Computed values

We ran r2SCAN+rVV10 on a slab model of the orthorhombic Pca21 Hf$_{0.5}$Zr$_{0.5}$O$_2$ (111) surface (free-standing, 3 cation layers) (P ∥ c, alt. Hf/Zr planes, O swapped for 2 F on both sides, 4× per side per 45 Å²) (remark: not checked against measurements; it may have no barrier to the lower form; only metastable; the k-mesh can miss a band edge) and found that its EA of the negatively polarized surface is 5.26 eV.

We ran r2SCAN+rVV10 on a slab model of the orthorhombic Pca21 ZrO$_2$ (001) surface (free-standing, 8 cation layers) (polar axis: c, supercell: 1×2, negative-to-positive face transfer: 1 O²⁻ per 53 Å²) (remark: not checked against measurements; the k-mesh can miss a band edge) and found that its EA (bulk band edge, positive polar face) is 3.03 eV.

We ran HSE06 on r2SCAN+rVV10 geometries on a free-standing (112) film of 8 cation layers cut from tetragonal (P42/nmc) HfO2 (indexed on a 3.6 × 3.6 × 5.2 Å cell, with 1 × (3 O replaced by 2 N) on each face per 36 Å² cell) (remark: not checked against measurements; it may have no barrier to the lower form; only metastable; the k-mesh can miss a band edge) and found that its E$_{vac}$ − E$_{CBM}$(bulk) averaged over both faces is 0.69 eV.